Computed values

compound; symmetry; system; theory; remark; result
hydroxylated monoclinic HfO2(001) slab carrying 7.6 bridging OH groups per square nanometer; -; band of the umbrella of CH3 bonded to Si (3 modes per cell) at the reacting site after the step O-H* + SiMe3(NMe2) → O-SiMe3* + HNMe2, 1.1 nm² surface cell; rev-vdW-DF2; "not checked against measurements; the product may have lower forms"; infrared intensity (per cell, field normal to the surface) 17 km/mol
amorphous SiO2 bearing 4.1 OH per nm², with adsorbed CH3; -; adsorbed without dissociation, 0.69/nm²; rev-vdW-DF2//r2SCAN+rVV10; "the same calculation in r2SCAN+rVV10 missed its lab check; one small patch, and a learned potential made the glass; the surface is metastable, as it has a lower form"; adsorption energy (negative if bound) -0.13 eV
perovskite-phase SrTiO3 with La occupying 1 of the Sr sites and Al occupying 1 of the Ti sites in 4 formula units; -; lowest arrangement found, (001) film clamped to the lattice of LaNiO3, space group P2, pseudocubic axes a ≤ b, single domain at 0 K and fixed strain; LDA; "the same calculation in r2SCAN+rVV10 missed its lab check; for one orientation of the dopants; omits the quantum motion that keeps real SrTiO3 non-polar"; "permittivity between fields of ±1 MV/cm (normal to the film) 63.4; polarization induced by 1 MV/cm (normal to the film, in the stiffer sense) 5.48 μC/cm²; energy density stored at 1 MV/cm (normal to the film, in the stiffer sense) 2.69 J/cm³"
gas-phase dissociation HfCl(OEt)⁺ → HfCl⁺ + OEt; -; -; ωB97M-V//ωB97X-D3(BJ); "not checked against measurements; spin-contaminated; a structure keeps a stray imaginary mode"; dissociation energy at 0 K 5.40 eV
tetragonal Ta3Ga2; P4/mbm, tetragonal; r²SCAN geometry; GGA-PBEsol; -; mean Fermi velocity 5.54 ×10⁵ m/s
BNB on the (111) surface of iridium; -; -; RPBE//rev-vdW-DF2; the same calculation in rev-vdW-DF2 missed its lab check; formation energy (against BH3(g), NH3(g) and H2(g)) -2.09 eV
interstitial F in amorphous In-Ga-Zn oxide (In:Ga:Zn = 1:1:2); -; at a site where it rests at charge -1 as a fluoride ion, with F bonded to In at 2.15 Å, In at 2.19 Å, Zn at 2.20 Å, In at 2.28 Å, Fermi level at the conduction band minimum, against ½F2; DD-PBE0; "a learned potential made the glass; not checked against measurements; one site in one model"; formation energy (charge -1) -3.02 eV
Al_Hf–V_O pair at the 180° (100) DW in polar o-phase Hf0.5Zr0.5O2 (Pca2_1); -; polar layers in register with no change of tetragonal pattern, alternating cation planes normal to c, complex with q = +1 at (0, 0, 0) and (0.25, -0.25, 0.25) referred to the non-polar parent cell, O site in 3-fold coordination, domain boundary area of 51 Å² per complex, boundary moving while oxygen ions remain in their cation tetrahedra; PBEsol on r2SCAN+rVV10 geometries; "not checked against measurements; depends on the cell's width"; barrier for the same area of wall without the defect 0.294 eV
reaction Ru(Me-amd)2(CO)2* + O* → Ru(Me-amd)2(CO)* + CO2* on Ru(0001); -; Me-amd: N,N'-dimethylacetamidinate; r2SCAN+rVV10//rev-vdW-DF2; this method puts whole depositions too far uphill; reaction energy (each species adsorbed separately) -0.03 eV
gas-phase reaction Sb(OEt)3 → Sb(OH)(OEt)2 + C2H4; -; -; ωB97M(2)//PBE0-D3(BJ); not checked against measurements; activation enthalpy at 298 K (one step) 251.5 kJ/mol
interstitial O in a stack of monoclinic HfO2(010) between TiN(001) electrodes with 3.7 more O per nm²; -; 1.7 Å from the electrode's outer plane at interface 1, 9.4×10¹³ per cm²; GGA-PBEsol; one site in one model; "number of Bader electrons that the electrode gains from the defect -0.96; Bader charge of the O atom -1.14 e"
orthorhombic YOsB4; Pbam, orthorhombic; structure optimized with r2SCAN, axes chosen so that b > a > c; LAK; -; mean Fermi velocity 5.28 ×10⁵ m/s